At the r2SCAN meta-GGA level, the Mg-Pd-Pt compound MgPd3Pt2 (space group P21/m) shows an imaginary part of the interband dielectric function at 0.5 eV of 121, an imaginary part of the interband dielectric function at 0.75 eV of 69, an imaginary part of the interband dielectric function at 1 eV of 48, an imaginary part of the interband dielectric function at 1.25 eV of 36, an imaginary part of the interband dielectric function at 1.5 eV of 24 and an imaginary part of the interband dielectric function at 2 eV of 17.